First-principles data

## Cu2TiSe3 [C2/m, #12]
AMSET without the carriers' screening of phonons (r2SCAN's bands fitted to HSE06's, with spin-orbit coupling) results
polar optical phonon (POP) fraction of intrinsic electron scattering at 600 K: 94 %
AMSET n-type PF_best/PF_worst at 600 K and the optimal doping for the best axis: 10.5
maximum n-type power factor along the best axis at 600 K (AMSET): 38.5 μW/(cm K²)
AMSET n-type conductivity at 600 K for n = 10¹⁹ cm⁻³: 30 S/cm
μ_n from AMSET at 600 K and 10¹⁹ electrons/cm³: 19 cm²/(V s)

## Zn2TeSe [R3m]
AMSET without the carriers' screening of phonons (r2SCAN's bands fitted to HSE06's, with spin-orbit coupling) results
polar optical phonon (POP) fraction of intrinsic electron scattering at 600 K: 97 %
AMSET n-type PF_best/PF_worst at 600 K and the optimal doping for the best axis: 1.2
maximum n-type power factor along the best axis at 600 K (AMSET): 5.1 μW/(cm K²)
AMSET n-type conductivity at 600 K for n = 10¹⁹ cm⁻³: 189 S/cm
μ_n from AMSET at 600 K and 10¹⁹ electrons/cm³: 118 cm²/(V s)

## HfSnO4 [Cmmm, #65]
AMSET without the carriers' screening of phonons (r2SCAN's bands fitted to HSE06's, with spin-orbit coupling) results
polar optical phonon (POP) fraction of intrinsic electron scattering at 600 K: 99 %
AMSET n-type PF_best/PF_worst at 600 K and the optimal doping for the best axis: 1.6
maximum n-type power factor along the best axis at 600 K (AMSET): 2.1 μW/(cm K²)
AMSET n-type conductivity at 600 K for n = 10¹⁹ cm⁻³: 31 S/cm
μ_n from AMSET at 600 K and 10¹⁹ electrons/cm³: 19 cm²/(V s)

## La2MgNiO6 [R-3]
AMSET without the carriers' screening of phonons (r2SCAN's bands fitted to HSE06's, with spin-orbit coupling) results
polar optical phonon (POP) fraction of intrinsic electron scattering at 600 K: 98 %
AMSET n-type PF_best/PF_worst at 600 K and the optimal doping for the best axis: 1.2
maximum n-type power factor along the best axis at 600 K (AMSET): 5.4 μW/(cm K²)
AMSET n-type conductivity at 600 K for n = 10¹⁹ cm⁻³: 5 S/cm
μ_n from AMSET at 600 K and 10¹⁹ electrons/cm³: 3 cm²/(V s)

## NaInSe2 [R-3m]
AMSET without the carriers' screening of phonons (r2SCAN's bands fitted to HSE06's, with spin-orbit coupling) results
polar optical phonon (POP) fraction of intrinsic electron scattering at 600 K: 96 %
AMSET n-type PF_best/PF_worst at 600 K and the optimal doping for the best axis: 1.7
maximum n-type power factor along the best axis at 600 K (AMSET): 11.0 μW/(cm K²)
AMSET n-type conductivity at 600 K for n = 10¹⁹ cm⁻³: 32 S/cm
μ_n from AMSET at 600 K and 10¹⁹ electrons/cm³: 20 cm²/(V s)

## BaSr2AlO4F [I4/mcm, #140]
AMSET without the carriers' screening of phonons (r2SCAN's bands fitted to HSE06's, with spin-orbit coupling) results
polar optical phonon (POP) fraction of intrinsic electron scattering at 600 K: 99 %
AMSET n-type PF_best/PF_worst at 600 K and the optimal doping for the best axis: 1.6
maximum n-type power factor along the best axis at 600 K (AMSET): 4.6 μW/(cm K²)
AMSET n-type conductivity at 600 K for n = 10¹⁹ cm⁻³: 9 S/cm
μ_n from AMSET at 600 K and 10¹⁹ electrons/cm³: 5 cm²/(V s)

## Sr3AlO4F [I4/mcm, #140]
AMSET without the carriers' screening of phonons (r2SCAN's bands fitted to HSE06's, with spin-orbit coupling) results
polar optical phonon (POP) fraction of intrinsic electron scattering at 600 K: 99 %
AMSET n-type PF_best/PF_worst at 600 K and the optimal doping for the best axis: 1.1
maximum n-type power factor along the best axis at 600 K (AMSET): 1.2 μW/(cm K²)
AMSET n-type conductivity at 600 K for n = 10¹⁹ cm⁻³: 13 S/cm
μ_n from AMSET at 600 K and 10¹⁹ electrons/cm³: 8 cm²/(V s)

## ordered InSe0.75S0.25 [P63mc, #186]
AMSET without the carriers' screening of phonons (r2SCAN's bands fitted to HSE06's, with spin-orbit coupling) results
polar optical phonon (POP) fraction of intrinsic electron scattering at 600 K: 95 %
AMSET n-type PF_best/PF_worst at 600 K and the optimal doping for the best axis: 1.0
maximum n-type power factor along the best axis at 600 K (AMSET): 4.7 μW/(cm K²)
AMSET n-type conductivity at 600 K for n = 10¹⁹ cm⁻³: 189 S/cm
μ_n from AMSET at 600 K and 10¹⁹ electrons/cm³: 118 cm²/(V s)

## Ag2MgGeS4 [I-4, #82]
AMSET without the carriers' screening of phonons (r2SCAN's bands fitted to HSE06's, with spin-orbit coupling) results
polar optical phonon (POP) fraction of intrinsic electron scattering at 600 K: 91 %
AMSET n-type PF_best/PF_worst at 600 K and the optimal doping for the best axis: 1.0
maximum n-type power factor along the best axis at 600 K (AMSET): 4.0 μW/(cm K²)
AMSET n-type conductivity at 600 K for n = 10¹⁹ cm⁻³: 82 S/cm
μ_n from AMSET at 600 K and 10¹⁹ electrons/cm³: 51 cm²/(V s)

## LiCd2InTe4 [I-42m, #121]
AMSET without the carriers' screening of phonons (r2SCAN's bands fitted to HSE06's, with spin-orbit coupling) results
polar optical phonon (POP) fraction of intrinsic electron scattering at 600 K: 96 %
AMSET n-type PF_best/PF_worst at 600 K and the optimal doping for the best axis: 1.2
maximum n-type power factor along the best axis at 600 K (AMSET): 3.9 μW/(cm K²)
AMSET n-type conductivity at 600 K for n = 10¹⁹ cm⁻³: 126 S/cm
μ_n from AMSET at 600 K and 10¹⁹ electrons/cm³: 79 cm²/(V s)

## ordered CuIn0.5Al0.5SeS [P1, #1]
AMSET without the carriers' screening of phonons (r2SCAN's bands fitted to HSE06's, with spin-orbit coupling) results
polar optical phonon (POP) fraction of intrinsic electron scattering at 600 K: 95 %
AMSET n-type PF_best/PF_worst at 600 K and the optimal doping for the best axis: 1.2
maximum n-type power factor along the best axis at 600 K (AMSET): 6.5 μW/(cm K²)
AMSET n-type conductivity at 600 K for n = 10¹⁹ cm⁻³: 169 S/cm
μ_n from AMSET at 600 K and 10¹⁹ electrons/cm³: 106 cm²/(V s)

## Li3P [P63/mmc, #194]
AMSET without the carriers' screening of phonons (r2SCAN's bands fitted to HSE06's, with spin-orbit coupling) results
polar optical phonon (POP) fraction of intrinsic electron scattering at 600 K: 98 %
AMSET n-type PF_best/PF_worst at 600 K and the optimal doping for the best axis: 1.5
maximum n-type power factor along the best axis at 600 K (AMSET): 10.3 μW/(cm K²)
AMSET n-type conductivity at 600 K for n = 10¹⁹ cm⁻³: 71 S/cm
μ_n from AMSET at 600 K and 10¹⁹ electrons/cm³: 44 cm²/(V s)

## PS2 [P21, #4]
AMSET without the carriers' screening of phonons (r2SCAN's bands fitted to HSE06's, with spin-orbit coupling) results
polar optical phonon (POP) fraction of intrinsic electron scattering at 600 K: 88 %
AMSET n-type PF_best/PF_worst at 600 K and the optimal doping for the best axis: 22.6
maximum n-type power factor along the best axis at 600 K (AMSET): 24.8 μW/(cm K²)
AMSET n-type conductivity at 600 K for n = 10¹⁹ cm⁻³: 13 S/cm
μ_n from AMSET at 600 K and 10¹⁹ electrons/cm³: 8 cm²/(V s)

## CuZn3InS5 [P1, #1]
AMSET without the carriers' screening of phonons (r2SCAN's bands fitted to HSE06's, with spin-orbit coupling) results
polar optical phonon (POP) fraction of intrinsic electron scattering at 600 K: 96 %
AMSET n-type PF_best/PF_worst at 600 K and the optimal doping for the best axis: 1.2
maximum n-type power factor along the best axis at 600 K (AMSET): 4.8 μW/(cm K²)
AMSET n-type conductivity at 600 K for n = 10¹⁹ cm⁻³: 104 S/cm
μ_n from AMSET at 600 K and 10¹⁹ electrons/cm³: 65 cm²/(V s)

## ordered ZnTe0.8S0.2 [Imm2, #44]
AMSET without the carriers' screening of phonons (r2SCAN's bands fitted to HSE06's, with spin-orbit coupling) results
polar optical phonon (POP) fraction of intrinsic electron scattering at 600 K: 96 %
AMSET n-type PF_best/PF_worst at 600 K and the optimal doping for the best axis: 1.3
maximum n-type power factor along the best axis at 600 K (AMSET): 5.2 μW/(cm K²)
AMSET n-type conductivity at 600 K for n = 10¹⁹ cm⁻³: 171 S/cm
μ_n from AMSET at 600 K and 10¹⁹ electrons/cm³: 107 cm²/(V s)

## SrIn2P2 [P63/mmc, #194]
AMSET without the carriers' screening of phonons (r2SCAN's bands fitted to HSE06's, with spin-orbit coupling) results
polar optical phonon (POP) fraction of intrinsic electron scattering at 600 K: 97 %
AMSET n-type PF_best/PF_worst at 600 K and the optimal doping for the best axis: 25.1
maximum n-type power factor along the best axis at 600 K (AMSET): 59.9 μW/(cm K²)
AMSET n-type conductivity at 600 K for n = 10¹⁹ cm⁻³: 266 S/cm
μ_n from AMSET at 600 K and 10¹⁹ electrons/cm³: 166 cm²/(V s)